ωB97M-V/SMD//B3LYP-D4 with no outer waters run on [YF₂(OH)(H₂O)₄](aq), capped octahedral, singlet finished: IAO charge on Y = 1.42 e, ⟨q_IAO⟩ of the F ligands = -0.67 e, mean IAO charge of the aqua ligands = 0.13 e, IAO partial charge of the OH ligand = -0.62 e, intrinsic atomic orbital (IAO) charge of the most positive hydrogen = 0.429 e
ωB97M-V/SMD//B3LYP-D4 with no outer waters run on [YCl₂(OH)(H₂O)₄](aq), pentagonal bipyramid, 2S+1 = 1 finished: IAO charge on Y = 1.17 e, ⟨q_IAO⟩ of the Cl ligands = -0.63 e, mean IAO charge of the aqua ligands = 0.15 e, IAO partial charge of the OH ligand = -0.50 e, intrinsic atomic orbital (IAO) charge of the most positive hydrogen = 0.432 e
ωB97M-V/SMD//B3LYP-D4 with no outer waters run on aqueous [Y(HO2)(H2O)6]²⁺, distorted dodecahedral, singlet, ligand bound by 1 O and 1 OH, protonated at coordinated O; ligand, in any protonation state: peroxide finished: IAO charge on Y = 1.48 e, sum of IAO partial charges over the atoms of the HO₂ ligand = -0.54 e, mean IAO charge of the aqua ligands = 0.18 e, intrinsic atomic orbital (IAO) charge of the most positive hydrogen = 0.436 e